First-principles data

We ran mBEEF on SrCaAg2Zn2Si4 in C222 and found that its formation energy is -0.28 eV per atom.
We ran MACE-MPA-0 (machine-learned potential) on lutetium gallium aluminum oxide (LuGa2AlO6) in R-3 and found that its elastic constant C44 is 62.46 GPa, its Poisson's ratio (Hill average) is 0.273, its longitudinal speed of sound in a polycrystal is 6.444 km/s, its transverse speed of sound in a polycrystal is 3.603 km/s and its elastic Debye temperature is 537.6 K.
We ran DFT-PBEsol on hafnium tungsten zirconium carbide (HfWZr2C4) in Pmmm and found that its bulk modulus is 276 GPa.
When CaPt3P in I4mm is calculated with MACE-MPA-0 (machine-learned potential), the volume is 17.8 Å³ per atom.